In2B2P3As (P3m1) was studied in DFT (r2SCAN), where its calculated density equals 4.822 g/cm³, its mean nearest-neighbor separation equals 2.229 Å, its cell parameter a equals 3.105 Å, its lattice parameter c equals 17.29 Å and its mean distance between the indium site and the 4 closest atoms equals 3.010 Å.
Within DFT-PBEsol, WMo3VC5 (Amm2) is found to have an E_f of -0.20 eV/atom.